Computed values

[rVV10] ordered HfS0.5Se1.5 (space group P2/m), two-dimensional (2D) nanosheet, 1-layer: electron affinity = 5.14 eV